First-principles data

When the rhombohedral ordered InP$_{0.6}$As$_{0.4}$ (11$\bar{2}$0) surface [R3m, No. 160] (6.3 Å slab) is calculated with PET-MAD-S 1.6+D3(BJ) (machine-learned potential), the specific surface energy is 0.83 J m-2.
When the tetragonal BaCu$_{2}$As$_{2}$ (101) surface [I4/mmm, No. 139] (11.8 Å slab) is calculated with PBE+D3(BJ) (remark: doubtful: it includes the strain energy of another functional's geometry), the specific surface energy is 0.96 J m-2.
When the trigonal Zr$_{2}$VN$_{3}$ (10$\bar{1}$0) surface [P$\bar{3}$m1, No. 164] (8.1 Å slab) is calculated with GGA-PBEsol (remark: doubtful), the specific surface energy is 2.56 J m-2.
We ran r²SCAN on the (10-10) surface of L11 PtCu [R-3m] (3.9 Å film) (remark: doubtful: it includes the strain energy of another functional's geometry) and found that its specific surface energy is 1.93 J m-2.
We ran GGA-PBE on the cubic MoTe$_{2}$ (001) surface [Pa$\bar{3}$, No. 205] (13.5 Å slab) (remark: doubtful: the cells may differ in a second way, such as a distortion that only some of them made, so their differences needn't come from the stated change) and found that its specific surface energy is -0.14 J m-2.
We ran LDA on the α-quartz BeF$_{2}$ (0001) surface [P3$_{1}$21, No. 152] (10.6 Å slab) (remark: doubtful: it includes the strain energy of another functional's geometry) and found that its specific surface energy is 1.36 J m-2.
We ran GGA-PBEsol on the (010) surface of TiGeO4 [Cmmm] (9.6 Å film) and found that its specific surface energy is 1.14 J m-2.
When the hexagonal PdNiSi (10$\bar{1}$0) surface [P$\bar{6}$2m, No. 189] (21.2 Å slab) is calculated with GGA-PBE, the specific surface energy is 1.71 J m-2.